Computed values

compound  method  result
phosphorene on SiH  r2SCAN+rVV10 with HSE06 band edges  conduction band offset ΔE_c (positive if lower in SiH) -1.22 eV
ZrS2/Mo0.5W0.5S2 bilayer  r2SCAN+rVV10 with HSE06 band edges  conduction band offset ΔE_c (positive if lower in Mo0.5W0.5S2) -0.940 eV